Simulation summary

| formula | system | functional | remark | sum of the two in-plane components of the infrared intensity per cell [km/mol] |
|---|---|---|---|---|
| α-cristobalite SiO2(101) with a single-silanol density of 4.9 nm⁻² | band of the antisymmetric N-C stretch of CH3 bonded to N (mixed with the rock of CH3 bonded to N; 2 modes per cell) at the reacting site after the step O-SiMe3* + SiH(NMe2)3 → O-SiH(NMe2)2* + SiMe3(NMe2) (earlier: SiMe3(NMe2) binds at O-H and loses NMe2 as HNMe2), 1.6 nm² cell | GGA-PBEsol | not checked against measurements; the product may have lower forms; rough, from few k-points | 100 |